bare TiN(100), reaction Hf(NEtMe)4 → Hf(NEtMe)3* + NEtMe* (dissociative adsorption), 1.16 nm² cell by r2SCAN+rVV10 (remark: crowded by its periodic images) -> TS bond length of the Hf–N bond that is cleaved 3.50 angstrom, lower limit of the transition-state imaginary frequency 145 1/cm